First-principles data

A surface N atom (bonded to H and Si, and to Si of the adsorbate; level with the adsorbate-free surface's top heavy atom) beside the adsorbed product of the step N-H* + N-SiCl3* → (N)2SiCl2* + HCl (earlier: SiCl4 binds at N-H and loses Cl as HCl) on (0001) surface of β-Si₃N₄ with NH₂ and NH coverages of 6.0 and 6.0 nm⁻² (areal coverage of 0.67 per square nanometer) was studied in r2SCAN on r2SCAN+rVV10 geometries (remark: the product may have lower forms), where its Bader charge of N (ground state) equals -1.97 e and its Bader charge of N (with the core hole, counting its charge) equals -1.55 e.